Relaxed structures from a DFT study of Hf at the coincidence interface of Cu(111) with two sheets of graphene

They can include metastable forms and reference structures, such as a clean host or a free molecule. Learned potentials proposed many of the starting structures, and made any amorphous part.

A periodic cell (C52Cu84Hf), relaxed in r2SCAN+rVV10 with the first 38 atoms held:
137
Lattice="7.5521 4.3602 0 -7.5521 4.3602 0 0 0 22.0995" pbc="T T T"
C -0.976 0.972 15.995
C 1.734 1.643 15.992
C 3.09 1.979 15.993
C -0.589 2.314 15.988
C 0.766 2.649 15.987
C -2.912 2.985 15.992
C -1.557 3.321 15.987
C 3.477 3.32 15.992
C -5.236 3.655 15.992
C 4.833 3.656 15.995
C -3.881 3.991 15.993
C 1.154 3.991 15.98
C 2.509 4.326 15.987
C -6.204 4.662 15.993
C -1.17 4.662 15.98
C 0.186 4.997 15.978
C 5.22 4.997 15.995
C -3.493 5.333 15.992
C -2.138 5.668 15.987
C 2.897 5.668 15.988
C 4.252 6.003 15.995
C 0.573 6.339 15.98
C 1.929 6.674 15.987
C -1.75 7.01 15.988
C -0.395 7.345 15.987
C -0.008 8.686 15.992
Cu -1.072 1.363 19.25
Cu 5.219 3.543 19.25
Cu 3.962 5.725 19.25
Cu 1.446 1.365 19.251
Cu -4.851 3.544 19.251
Cu -2.331 3.541 19.253
Cu 0.188 3.544 19.256
Cu 2.705 3.545 19.253
Cu -3.59 5.722 19.251
Cu -1.074 5.722 19.256
Cu 1.443 5.726 19.256
Cu 0.183 7.905 19.253
Cu -2.313 2.076 1.188
Cu 0.212 2.087 1.195
Cu 2.732 2.088 1.187
Cu -6.082 4.267 1.198
Cu -3.57 4.256 1.197
Cu -1.053 4.256 1.2
Cu 1.459 4.267 1.204
Cu 3.982 4.264 1.185
Cu 6.505 4.265 1.183
Cu -2.309 6.438 1.184
Cu 0.206 6.444 1.194
Cu 2.717 6.447 1.203
Cu -1.033 1.353 3.217
Cu 1.501 1.368 3.221
Cu -2.304 3.502 3.229
Cu 2.728 3.544 3.22
Cu 5.253 3.531 3.2
Cu -3.555 5.702 3.218
Cu -1.045 5.704 3.223
Cu 3.979 5.712 3.221
Cu 0.222 7.897 3.222
Cu -4.823 3.532 3.256
Cu 0.214 3.533 3.256
Cu 1.458 5.721 3.251
Cu 0.288 0.657 5.212
Cu 3.988 2.8 5.211
Cu -2.297 4.911 5.224
Cu 5.248 4.988 5.212
Cu -1.037 7.159 5.228
Cu -3.568 2.776 5.294
Cu -1.025 2.779 5.303
Cu 1.492 2.822 5.289
Cu -4.79 4.977 5.297
Cu 0.197 4.991 5.306
Cu 2.715 4.994 5.266
Cu 1.459 7.172 5.313
Cu 6.628 4.355 7.108
Cu -2.326 6.307 7.13
Cu 4.003 4.248 7.231
Cu -2.285 2.055 7.324
Cu 2.761 2.072 7.31
Cu 1.464 4.283 7.319
Cu 2.717 6.428 7.337
Cu 0.266 2.097 7.358
Cu -3.55 4.212 7.352
Cu -1.033 4.233 7.363
Cu -6.041 4.263 7.363
Cu 0.174 6.463 7.382
Cu 5.572 3.383 8.84
Cu 2.696 3.521 9.304
Cu 4.002 5.699 9.335
Cu -1.055 1.268 9.396
Cu 1.52 1.35 9.395
Cu -4.774 3.534 9.395
Cu -2.288 3.497 9.386
Cu 0.211 3.495 9.395
Cu 1.505 5.687 9.401
Cu -3.502 5.776 9.395
Cu -1.01 5.656 9.46
Cu 0.31 7.886 9.45
Hf 4.639 3.75 10.956
C 0.224 1.348 12.808
C 1.573 1.68 12.804
C -0.747 2.355 12.813
C -4.427 2.691 12.814
C -3.072 3.027 12.826
C 1.953 3.022 12.839
C -5.394 3.695 12.774
C -0.36 3.694 12.776
C 0.992 4.029 12.805
C -2.684 4.362 12.807
C 7.396 4.366 12.826
C -1.328 4.698 12.792
C -5.009 5.034 12.799
C -3.657 5.361 12.829
C 1.379 5.373 12.803
C 2.731 5.716 12.848
C -0.936 6.034 12.814
C 0.417 6.376 12.79
C 0.804 7.719 12.787
C -2.099 2.028 12.858
C 6.041 4.032 12.941
C -3.269 6.7 12.937
C -1.903 7.038 12.935
C 3.304 3.356 12.956
C 3.697 4.712 12.975
C 5.065 5.05 12.973
Cu 0.197 0.635 21.263
Cu -3.586 2.81 21.266
Cu -1.064 2.81 21.266
Cu 1.455 2.815 21.267
Cu 3.973 2.813 21.26
Cu -4.839 4.993 21.265
Cu -2.324 4.988 21.266
Cu 0.192 4.991 21.27
Cu 2.709 4.994 21.269
Cu 5.228 4.991 21.259
Cu -1.064 7.172 21.263
Cu 1.451 7.175 21.267

A slab (C52Cu83Hf), relaxed in r2SCAN+rVV10 with the first 38 atoms held:
136
Lattice="7.5521 4.3602 0 -7.5521 4.3602 0 0 0 31.86" pbc="T T F"
C -0.976 0.972 9.832
C 1.734 1.643 9.83
C 3.09 1.979 9.83
C -0.589 2.314 9.825
C 0.766 2.649 9.824
C -2.912 2.985 9.829
C -1.557 3.321 9.824
C 3.477 3.32 9.829
C -5.236 3.655 9.83
C 4.833 3.656 9.832
C -3.881 3.991 9.83
C 1.154 3.991 9.818
C 2.509 4.326 9.824
C -6.204 4.662 9.83
C -1.17 4.662 9.818
C 0.186 4.997 9.815
C 5.22 4.997 9.832
C -3.493 5.333 9.83
C -2.138 5.668 9.824
C 2.897 5.668 9.825
C 4.252 6.003 9.832
C 0.573 6.339 9.818
C 1.929 6.674 9.824
C -1.75 7.01 9.825
C -0.395 7.345 9.824
C -0.008 8.686 9.829
Cu -1.072 1.363 13.087
Cu 1.446 1.365 13.088
Cu -4.851 3.544 13.088
Cu -2.331 3.541 13.09
Cu 0.188 3.544 13.093
Cu 2.705 3.545 13.09
Cu 5.219 3.543 13.087
Cu -3.59 5.722 13.088
Cu -1.074 5.722 13.093
Cu 1.443 5.726 13.093
Cu 3.962 5.725 13.087
Cu 0.183 7.905 13.09
C 0.287 1.273 6.465
C 1.642 1.608 6.466
C -2.037 1.943 6.464
C -0.682 2.279 6.464
C -4.361 2.614 6.464
C -3.005 2.95 6.465
C 2.03 2.95 6.465
C 3.385 3.285 6.466
C -5.329 3.621 6.465
C -0.294 3.621 6.462
C 1.061 3.956 6.463
C 6.096 3.956 6.464
C -2.618 4.291 6.465
C -1.262 4.627 6.463
C 3.772 4.627 6.465
C -4.942 4.962 6.467
C 5.128 4.962 6.465
C -3.586 5.298 6.467
C 1.449 5.298 6.462
C 2.804 5.633 6.463
C -0.875 5.968 6.462
C 0.48 6.304 6.462
C -3.199 6.639 6.466
C -1.843 6.975 6.464
C 0.868 7.645 6.463
C -0.101 8.652 6.464
Cu 0.187 0.637 15.126
Cu -3.593 2.816 15.128
Cu -1.075 2.816 15.127
Cu 1.444 2.819 15.128
Cu 3.962 2.817 15.127
Cu -4.849 4.994 15.125
Cu -2.334 4.995 15.128
Cu 0.187 4.998 15.129
Cu 2.703 4.998 15.129
Cu 5.218 4.998 15.124
Cu -1.073 7.176 15.128
Cu 1.444 7.177 15.13
Cu -2.33 2.092 17.179
Cu 0.188 2.092 17.178
Cu 2.706 2.087 17.172
Cu -6.105 4.273 17.179
Cu -3.588 4.272 17.18
Cu -1.065 4.275 17.173
Cu 1.448 4.273 17.181
Cu 3.965 4.272 17.179
Cu 6.478 4.275 17.171
Cu -2.329 6.452 17.178
Cu 0.189 6.453 17.181
Cu 2.706 6.452 17.179
Cu -1.073 1.37 19.239
Cu 1.451 1.363 19.239
Cu -4.843 3.545 19.238
Cu 0.195 3.549 19.238
Cu 2.71 3.536 19.224
Cu -2.317 3.552 19.223
Cu 5.223 3.55 19.239
Cu -3.585 5.722 19.239
Cu -1.064 5.73 19.238
Cu 1.451 5.728 19.238
Cu 3.966 5.728 19.238
Cu 0.182 7.914 19.224
Cu 0.178 0.641 21.29
Cu -3.568 2.83 21.287
Cu -1.06 2.828 21.291
Cu 1.451 2.807 21.291
Cu 3.961 2.809 21.291
Cu -4.845 4.988 21.309
Cu -2.316 5.004 21.291
Cu 0.198 5.004 21.308
Cu 2.706 4.979 21.288
Cu 5.214 5.005 21.309
Cu -1.079 7.188 21.291
Cu 1.43 7.189 21.287
Cu 0.192 2.095 23.346
Cu -2.324 6.454 23.346
Cu -2.253 2.084 23.37
Cu 2.71 2.106 23.363
Cu 1.403 4.219 23.368
Cu 4.015 4.218 23.37
Cu -6.127 4.343 23.369
Cu -3.557 4.342 23.37
Cu -1.077 4.268 23.361
Cu 6.496 4.268 23.363
Cu 0.12 6.44 23.368
Hf 2.709 6.455 23.571
Cu -1.039 1.348 25.418
Cu 1.455 1.398 25.417
Cu -2.355 3.53 25.408
Cu 0.162 3.534 25.419
Cu 5.256 3.535 25.417
Cu 2.709 3.585 25.404
Cu -1.092 5.707 25.418
Cu -3.587 5.76 25.418
Cu 0.225 7.888 25.403
Cu -4.84 3.601 25.675
Cu 1.403 5.699 25.672
Cu 4.016 5.702 25.674

A slab (C52Cu83Hf), relaxed in r2SCAN+rVV10 with the first 38 atoms held:
136
Lattice="7.5521 4.3602 0 -7.5521 4.3602 0 0 0 31.86" pbc="T T F"
C -0.976 0.972 9.832
C 1.734 1.643 9.83
C 3.09 1.979 9.83
C -0.589 2.314 9.825
C 0.766 2.649 9.824
C -2.912 2.985 9.829
C -1.557 3.321 9.824
C 3.477 3.32 9.829
C -5.236 3.655 9.83
C 4.833 3.656 9.832
C -3.881 3.991 9.83
C 1.154 3.991 9.818
C 2.509 4.326 9.824
C -6.204 4.662 9.83
C -1.17 4.662 9.818
C 0.186 4.997 9.815
C 5.22 4.997 9.832
C -3.493 5.333 9.83
C -2.138 5.668 9.824
C 2.897 5.668 9.825
C 4.252 6.003 9.832
C 0.573 6.339 9.818
C 1.929 6.674 9.824
C -1.75 7.01 9.825
C -0.395 7.345 9.824
C -0.008 8.686 9.829
Cu -1.072 1.363 13.087
Cu 1.446 1.365 13.088
Cu -4.851 3.544 13.088
Cu -2.331 3.541 13.09
Cu 0.188 3.544 13.093
Cu 2.705 3.545 13.09
Cu 5.219 3.543 13.087
Cu -3.59 5.722 13.088
Cu -1.074 5.722 13.093
Cu 1.443 5.726 13.093
Cu 3.962 5.725 13.087
Cu 0.183 7.905 13.09
C 0.401 1.304 6.467
C 1.756 1.64 6.467
C -1.923 1.975 6.467
C -0.568 2.311 6.466
C -4.247 2.646 6.467
C -2.891 2.982 6.467
C 2.143 2.981 6.466
C 3.499 3.317 6.467
C -5.215 3.652 6.467
C -0.18 3.652 6.465
C 1.175 3.988 6.465
C 6.21 3.988 6.467
C -2.504 4.323 6.466
C -1.149 4.659 6.465
C 3.886 4.658 6.467
C -4.828 4.994 6.467
C 5.242 4.994 6.468
C -3.472 5.329 6.467
C 1.562 5.329 6.465
C 2.918 5.665 6.467
C -0.761 6 6.465
C 0.594 6.335 6.465
C -3.085 6.671 6.467
C -1.73 7.006 6.466
C 0.981 7.677 6.466
C 0.013 8.683 6.467
Cu 0.187 0.636 15.126
Cu -3.591 2.818 15.125
Cu -1.075 2.816 15.127
Cu 1.444 2.816 15.127
Cu 3.963 2.818 15.125
Cu -4.848 4.999 15.126
Cu -2.333 4.998 15.127
Cu 0.184 4.996 15.129
Cu 2.704 4.997 15.127
Cu 5.221 4.997 15.124
Cu -1.072 7.178 15.127
Cu 1.446 7.178 15.127
Cu -2.328 2.093 17.178
Cu 0.189 2.093 17.176
Cu 2.709 2.096 17.176
Cu -6.1 4.274 17.175
Cu -3.585 4.273 17.177
Cu -1.07 4.272 17.177
Cu 1.451 4.274 17.178
Cu 3.968 4.275 17.179
Cu 6.484 4.275 17.176
Cu -2.326 6.456 17.176
Cu 0.194 6.453 17.177
Cu 2.71 6.454 17.179
Cu -1.067 1.369 19.236
Cu 1.453 1.368 19.229
Cu -4.841 3.548 19.236
Cu -2.324 3.547 19.237
Cu 0.195 3.549 19.23
Cu 2.713 3.549 19.237
Cu 5.228 3.549 19.236
Cu -3.582 5.728 19.228
Cu -1.065 5.729 19.229
Cu 1.454 5.73 19.238
Cu 3.97 5.728 19.242
Cu 0.193 7.91 19.228
Cu 0.19 0.643 21.286
Cu -3.583 2.82 21.298
Cu -1.064 2.822 21.293
Cu 1.455 2.824 21.287
Cu 3.97 2.82 21.294
Cu -4.841 5 21.287
Cu -2.324 4.998 21.286
Cu 0.196 5.003 21.287
Cu 2.711 5.002 21.299
Cu 5.227 5.002 21.298
Cu -1.067 7.183 21.287
Cu 1.451 7.183 21.294
Cu 0.206 2.104 23.339
Cu 2.716 2.084 23.338
Cu -6.109 4.279 23.337
Cu -3.579 4.271 23.341
Cu -1.051 4.281 23.339
Cu 1.46 4.28 23.344
Cu 6.485 4.28 23.341
Cu -2.324 6.445 23.337
Cu 0.187 6.465 23.338
Cu -2.326 2.094 23.373
Cu 3.973 4.283 23.372
Cu 2.719 6.454 23.373
Cu -0.992 1.364 25.398
Cu 1.455 1.371 25.4
Cu 0.194 3.549 25.406
Cu 2.678 3.491 25.396
Cu 5.272 3.491 25.396
Cu -4.869 3.614 25.396
Cu -2.291 3.613 25.398
Cu -3.579 5.733 25.407
Cu -1.061 5.73 25.4
Cu 1.386 5.728 25.396
Cu 0.2 7.909 25.407
Hf 3.973 5.73 25.729

A slab (C52Cu84Hf), relaxed in r2SCAN+rVV10 with the first 38 atoms held:
137
Lattice="7.5521 4.3602 0 -7.5521 4.3602 0 0 0 31.86" pbc="T T F"
C -0.976 0.972 9.832
C 1.734 1.643 9.83
C 3.09 1.979 9.83
C -0.589 2.314 9.825
C 0.766 2.649 9.824
C -2.912 2.985 9.829
C -1.557 3.321 9.824
C 3.477 3.32 9.829
C -5.236 3.655 9.83
C 4.833 3.656 9.832
C -3.881 3.991 9.83
C 1.154 3.991 9.818
C 2.509 4.326 9.824
C -6.204 4.662 9.83
C -1.17 4.662 9.818
C 0.186 4.997 9.815
C 5.22 4.997 9.832
C -3.493 5.333 9.83
C -2.138 5.668 9.824
C 2.897 5.668 9.825
C 4.252 6.003 9.832
C 0.573 6.339 9.818
C 1.929 6.674 9.824
C -1.75 7.01 9.825
C -0.395 7.345 9.824
C -0.008 8.686 9.829
Cu -1.072 1.363 13.087
Cu 1.446 1.365 13.088
Cu -4.851 3.544 13.088
Cu -2.331 3.541 13.09
Cu 0.188 3.544 13.093
Cu 2.705 3.545 13.09
Cu 5.219 3.543 13.087
Cu -3.59 5.722 13.088
Cu -1.074 5.722 13.093
Cu 1.443 5.726 13.093
Cu 3.962 5.725 13.087
Cu 0.183 7.905 13.09
Hf -3.751 3.93 4.544
C 2.251 2.926 6.45
C 1.285 3.93 6.44
C 6.32 3.931 6.439
C 5.354 4.936 6.448
C 1.672 5.269 6.45
C -1.62 6.952 6.449
C 0.508 1.25 6.453
C 1.86 1.591 6.462
C -1.808 1.911 6.46
C -0.455 2.252 6.452
C -4.14 2.58 6.536
C -2.775 2.918 6.536
C 3.609 3.264 6.45
C -5.115 3.593 6.541
C -0.068 3.597 6.451
C -2.385 4.268 6.54
C -1.029 4.603 6.462
C 3.995 4.598 6.45
C -4.725 4.943 6.538
C -3.36 5.281 6.534
C 3.023 5.599 6.46
C -0.648 5.945 6.451
C 0.7 6.277 6.452
C -2.971 6.623 6.459
C 1.082 7.619 6.463
C 0.12 8.625 6.451
Cu 0.185 0.637 15.126
Cu -3.592 2.817 15.126
Cu -1.074 2.816 15.127
Cu 1.445 2.817 15.127
Cu 3.961 2.816 15.126
Cu -4.85 4.997 15.126
Cu -2.333 4.996 15.127
Cu 0.185 4.997 15.129
Cu 2.703 4.997 15.127
Cu 5.22 4.997 15.124
Cu -1.074 7.177 15.127
Cu 1.443 7.178 15.127
Cu -2.328 2.093 17.176
Cu 0.19 2.093 17.177
Cu 2.708 2.093 17.177
Cu -6.104 4.274 17.177
Cu -3.587 4.273 17.177
Cu -1.069 4.273 17.178
Cu 1.449 4.273 17.178
Cu 3.966 4.273 17.176
Cu 6.483 4.274 17.176
Cu -2.327 6.453 17.177
Cu 0.19 6.454 17.178
Cu 2.707 6.453 17.177
Cu -1.07 1.366 19.234
Cu 1.448 1.366 19.234
Cu -4.846 3.546 19.234
Cu -2.329 3.546 19.234
Cu 0.189 3.546 19.234
Cu 2.707 3.546 19.234
Cu 5.224 3.546 19.234
Cu -3.587 5.726 19.234
Cu -1.07 5.726 19.234
Cu 1.448 5.726 19.234
Cu 3.965 5.726 19.234
Cu 0.189 7.906 19.234
Cu 0.189 0.639 21.291
Cu -3.587 2.819 21.291
Cu -1.07 2.819 21.291
Cu 1.448 2.819 21.291
Cu 3.965 2.819 21.291
Cu -4.846 4.999 21.291
Cu -2.328 4.999 21.291
Cu 0.189 4.999 21.291
Cu 2.706 4.999 21.291
Cu 5.224 4.999 21.291
Cu -1.07 7.179 21.291
Cu 1.448 7.179 21.291
Cu -2.324 2.095 23.343
Cu 0.194 2.095 23.343
Cu 2.711 2.095 23.343
Cu -6.1 4.275 23.343
Cu -3.582 4.275 23.343
Cu -1.065 4.275 23.343
Cu 1.453 4.275 23.343
Cu 3.97 4.275 23.343
Cu 6.487 4.275 23.343
Cu -2.324 6.456 23.343
Cu 0.194 6.455 23.343
Cu 2.711 6.455 23.343
Cu -1.066 1.368 25.381
Cu 1.452 1.368 25.381
Cu -4.842 3.548 25.381
Cu -2.325 3.548 25.381
Cu 0.193 3.548 25.381
Cu 2.71 3.548 25.381
Cu 5.228 3.548 25.381
Cu -3.583 5.728 25.381
Cu -1.066 5.728 25.381
Cu 1.452 5.728 25.381
Cu 3.969 5.728 25.381
Cu 0.193 7.908 25.381

A slab (C52Cu84), relaxed in r2SCAN+rVV10 with the first 38 atoms held:
136
Lattice="7.5521 4.3602 0 -7.5521 4.3602 0 0 0 31.86" pbc="T T F"
C -0.976 0.972 9.832
C 1.734 1.643 9.83
C 3.09 1.979 9.83
C -0.589 2.314 9.825
C 0.766 2.649 9.824
C -2.912 2.985 9.829
C -1.557 3.321 9.824
C 3.477 3.32 9.829
C -5.236 3.655 9.83
C 4.833 3.656 9.832
C -3.881 3.991 9.83
C 1.154 3.991 9.818
C 2.509 4.326 9.824
C -6.204 4.662 9.83
C -1.17 4.662 9.818
C 0.186 4.997 9.815
C 5.22 4.997 9.832
C -3.493 5.333 9.83
C -2.138 5.668 9.824
C 2.897 5.668 9.825
C 4.252 6.003 9.832
C 0.573 6.339 9.818
C 1.929 6.674 9.824
C -1.75 7.01 9.825
C -0.395 7.345 9.824
C -0.008 8.686 9.829
Cu -1.072 1.363 13.087
Cu 1.446 1.365 13.088
Cu -4.851 3.544 13.088
Cu -2.331 3.541 13.09
Cu 0.188 3.544 13.093
Cu 2.705 3.545 13.09
Cu 5.219 3.543 13.087
Cu -3.59 5.722 13.088
Cu -1.074 5.722 13.093
Cu 1.443 5.726 13.093
Cu 3.962 5.725 13.087
Cu 0.183 7.905 13.09
C 0.259 1.343 6.468
C 1.615 1.679 6.468
C -2.065 2.014 6.468
C -0.709 2.35 6.468
C -4.388 2.685 6.468
C -3.033 3.02 6.468
C 2.002 3.02 6.468
C 3.357 3.356 6.468
C -5.357 3.691 6.468
C -0.322 3.691 6.467
C 1.034 4.027 6.467
C 6.068 4.026 6.468
C -2.646 4.362 6.468
C 7.424 4.362 6.468
C -1.29 4.697 6.467
C 3.745 4.697 6.469
C -4.969 5.033 6.468
C 5.1 5.033 6.469
C -3.614 5.368 6.468
C 1.421 5.368 6.467
C 2.776 5.704 6.468
C -0.903 6.039 6.467
C 0.453 6.374 6.467
C -3.227 6.71 6.468
C -1.871 7.045 6.468
C 0.84 7.716 6.468
Cu 0.185 0.637 15.126
Cu -3.592 2.817 15.126
Cu -1.074 2.816 15.127
Cu 1.445 2.817 15.127
Cu 3.962 2.816 15.126
Cu -4.85 4.997 15.126
Cu -2.333 4.996 15.127
Cu 0.185 4.997 15.129
Cu 2.703 4.997 15.127
Cu 5.22 4.997 15.124
Cu -1.074 7.177 15.127
Cu 1.443 7.178 15.127
Cu -2.327 2.093 17.176
Cu 0.19 2.093 17.177
Cu 2.708 2.093 17.177
Cu -6.103 4.274 17.177
Cu -3.586 4.273 17.177
Cu -1.069 4.273 17.178
Cu 1.449 4.273 17.178
Cu 3.967 4.273 17.176
Cu 6.484 4.274 17.176
Cu -2.327 6.453 17.177
Cu 0.19 6.453 17.178
Cu 2.707 6.453 17.177
Cu -1.069 1.366 19.234
Cu 1.449 1.366 19.234
Cu -4.845 3.546 19.234
Cu -2.328 3.546 19.234
Cu 0.19 3.546 19.234
Cu 2.707 3.546 19.234
Cu 5.225 3.546 19.234
Cu -3.586 5.726 19.234
Cu -1.069 5.726 19.234
Cu 1.448 5.726 19.234
Cu 3.966 5.726 19.234
Cu 0.19 7.906 19.234
Cu 0.19 0.639 21.291
Cu -3.586 2.819 21.291
Cu -1.069 2.819 21.291
Cu 1.449 2.819 21.291
Cu 3.966 2.819 21.291
Cu -4.845 4.999 21.291
Cu -2.327 4.999 21.291
Cu 0.19 4.999 21.291
Cu 2.707 4.999 21.291
Cu 5.225 4.999 21.291
Cu -1.069 7.179 21.291
Cu 1.449 7.179 21.291
Cu -2.323 2.095 23.343
Cu 0.195 2.095 23.342
Cu 2.712 2.095 23.342
Cu -6.099 4.275 23.342
Cu -3.581 4.275 23.342
Cu -1.064 4.275 23.342
Cu 1.454 4.275 23.342
Cu 3.971 4.275 23.343
Cu 6.488 4.275 23.342
Cu -2.323 6.455 23.342
Cu 0.195 6.455 23.342
Cu 2.712 6.455 23.343
Cu -1.065 1.368 25.381
Cu 1.453 1.368 25.381
Cu -4.841 3.548 25.381
Cu -2.323 3.548 25.381
Cu 0.194 3.548 25.381
Cu 2.711 3.548 25.381
Cu 5.229 3.548 25.381
Cu -3.582 5.728 25.381
Cu -1.065 5.728 25.381
Cu 1.452 5.728 25.381
Cu 3.97 5.728 25.381
Cu 0.194 7.908 25.381

A slab (C52Cu84Hf, net moment 1.3 μB), relaxed in r2SCAN+rVV10 with the first 38 atoms held:
137
Lattice="7.5521 4.3602 0 -7.5521 4.3602 0 0 0 31.86" pbc="T T F"
C -0.976 0.972 9.832
C 1.734 1.643 9.83
C 3.09 1.979 9.83
C -0.589 2.314 9.825
C 0.766 2.649 9.824
C -2.912 2.985 9.829
C -1.557 3.321 9.824
C 3.477 3.32 9.829
C -5.236 3.655 9.83
C 4.833 3.656 9.832
C -3.881 3.991 9.83
C 1.154 3.991 9.818
C 2.509 4.326 9.824
C -6.204 4.662 9.83
C -1.17 4.662 9.818
C 0.186 4.997 9.815
C 5.22 4.997 9.832
C -3.493 5.333 9.83
C -2.138 5.668 9.824
C 2.897 5.668 9.825
C 4.252 6.003 9.832
C 0.573 6.339 9.818
C 1.929 6.674 9.824
C -1.75 7.01 9.825
C -0.395 7.345 9.824
C -0.008 8.686 9.829
Cu -1.072 1.363 13.087
Cu 1.446 1.365 13.088
Cu -4.851 3.544 13.088
Cu -2.331 3.541 13.09
Cu 0.188 3.544 13.093
Cu 2.705 3.545 13.09
Cu 5.219 3.543 13.087
Cu -3.59 5.722 13.088
Cu -1.074 5.722 13.093
Cu 1.443 5.726 13.093
Cu 3.962 5.725 13.087
Cu 0.183 7.905 13.09
Hf -3.769 3.935 4.491
C 0.49 1.252 6.473
C 1.84 1.594 6.478
C -1.824 1.911 6.476
C -0.474 2.254 6.473
C -4.158 2.583 6.51
C -2.794 2.919 6.509
C 2.233 2.929 6.474
C 3.591 3.265 6.476
C -5.133 3.595 6.512
C -0.087 3.599 6.471
C 1.266 3.933 6.468
C 6.301 3.933 6.468
C -2.403 4.27 6.512
C -1.046 4.606 6.475
C 3.977 4.601 6.475
C -4.743 4.946 6.512
C 5.335 4.937 6.473
C -3.378 5.283 6.511
C 1.654 5.272 6.471
C 3.005 5.598 6.478
C -0.667 5.946 6.471
C 0.683 6.28 6.471
C -2.99 6.628 6.479
C -1.638 6.954 6.472
C 1.062 7.62 6.476
C 0.102 8.627 6.472
Cu 0.185 0.637 15.126
Cu -3.592 2.816 15.126
Cu -1.074 2.816 15.127
Cu 1.445 2.817 15.128
Cu 3.961 2.816 15.126
Cu -4.85 4.997 15.126
Cu -2.333 4.996 15.127
Cu 0.185 4.997 15.13
Cu 2.703 4.997 15.127
Cu 5.22 4.997 15.125
Cu -1.074 7.177 15.127
Cu 1.443 7.178 15.128
Cu -2.328 2.093 17.177
Cu 0.19 2.093 17.177
Cu 2.708 2.093 17.177
Cu -6.104 4.274 17.177
Cu -3.587 4.273 17.177
Cu -1.069 4.273 17.178
Cu 1.449 4.273 17.178
Cu 3.966 4.273 17.177
Cu 6.483 4.274 17.177
Cu -2.328 6.453 17.177
Cu 0.19 6.453 17.178
Cu 2.707 6.453 17.177
Cu -1.07 1.366 19.234
Cu 1.448 1.366 19.234
Cu -4.846 3.546 19.234
Cu -2.329 3.546 19.234
Cu 0.189 3.546 19.235
Cu 2.707 3.546 19.234
Cu 5.224 3.546 19.234
Cu -3.587 5.726 19.234
Cu -1.07 5.726 19.235
Cu 1.448 5.726 19.235
Cu 3.965 5.726 19.234
Cu 0.189 7.906 19.234
Cu 0.189 0.639 21.291
Cu -3.587 2.819 21.291
Cu -1.07 2.819 21.291
Cu 1.448 2.819 21.291
Cu 3.965 2.819 21.291
Cu -4.846 4.999 21.291
Cu -2.329 4.999 21.292
Cu 0.189 4.999 21.292
Cu 2.706 4.999 21.291
Cu 5.224 4.999 21.291
Cu -1.07 7.179 21.291
Cu 1.447 7.179 21.292
Cu -2.324 2.095 23.343
Cu 0.194 2.095 23.343
Cu 2.711 2.095 23.343
Cu -6.1 4.275 23.343
Cu -3.582 4.275 23.343
Cu -1.065 4.275 23.343
Cu 1.452 4.275 23.343
Cu 3.97 4.275 23.343
Cu 6.487 4.275 23.343
Cu -2.324 6.455 23.343
Cu 0.194 6.455 23.343
Cu 2.711 6.455 23.343
Cu -1.066 1.368 25.381
Cu 1.451 1.368 25.381
Cu -4.842 3.548 25.381
Cu -2.325 3.548 25.381
Cu 0.193 3.548 25.381
Cu 2.71 3.548 25.381
Cu 5.228 3.548 25.381
Cu -3.583 5.728 25.381
Cu -1.066 5.728 25.381
Cu 1.451 5.728 25.381
Cu 3.969 5.728 25.381
Cu 0.193 7.908 25.381
